## monoclinic La6P2N (P2_1/c)
r2SCAN+rVV10 results
mean Bader charge (La): 0.91 e
mean Bader charge (P): -1.86 e
mean Bader charge (N): -1.77 e